{"formula": "Sc4CoCu3", "sg": "P4/mmm", "xc": "r2SCAN", "length of lattice vector a [Å]": 3.205, "cell parameter along the c axis [Å]": 12.96}
{"formula": "CuAsSe2", "sg": "Pnma, orthorhombic", "xc": "r2SCAN+D3(BJ)", "length of lattice vector a [Å]": 6.175, "lattice parameter b [Å]": 3.810, "cell parameter along the c axis [Å]": 14.73, "crystal density [g/cm3]": 5.681, "mean NN distance [Å]": 2.374, "average spacing between neighboring layers [Å]": 7.364}
{"formula": "BaB6", "sg": "Pm-3m", "xc": "r2SCAN", "length of lattice vector a [Å]": 4.268, "observed": "a = 4.271 Å (CaB6 type, 300 K, X-ray diffraction)"}
{"formula": "Cu2HgSnTe4", "sg": "I-42m", "case": "Bi substituting for Hg, 1 in 4", "xc": "r2SCAN", "length of lattice vector a [Å]": 6.305, "cell parameter along the c axis [Å]": 12.47, "avg. dopant–NN distance (4 neighbors) [Å]": 3.042, "relative change in mean atomic volume [%]": 2.295}
{"formula": "Rh2Co3", "sg": "R-3m", "xc": "r2SCAN", "length of lattice vector a [Å]": 2.614, "cell parameter along the c axis [Å]": 31.27, "crystal density [g/cm3]": 10.30, "mean NN distance [Å]": 2.540, "shortest interatomic distance [Å]": 2.458}
{"formula": "Nb2Te", "sg": "C2/m", "case": "I substituting for Te (site 2 of 2), 1 in 12", "xc": "r2SCAN", "length of lattice vector a [Å]": 14.76, "lattice parameter b [Å]": 3.564, "cell parameter along the c axis [Å]": 9.573, "avg. dopant–NN distance (6 neighbors) [Å]": 2.928, "relative change in mean atomic volume [%]": 0.187}
{"formula": "CuNiIrBa", "sg": "R3m, rhombohedral", "xc": "PBEsol", "length of lattice vector a [Å]": 4.212, "cell parameter along the c axis [Å]": 15.96, "crystal density [g/cm3]": 9.178, "mean NN distance [Å]": 2.565, "shortest interatomic distance [Å]": 2.438}
{"formula": "MoCa6O8", "sg": "I4/mmm, tetragonal", "case": "point defect In_Ca, substitution level 1/12", "xc": "PBEsol", "length of lattice vector a [Å]": 6.647, "cell parameter along the c axis [Å]": 9.412, "avg. dopant–NN distance (6 neighbors) [Å]": 2.343, "relative change in mean atomic volume [%]": 0.151}